Simulation summary

Within r²SCAN, VWGe2Si2 [C2/m] is found to have a ⟨d⟩ from the V site to its 10 NNs of 2.606 Å.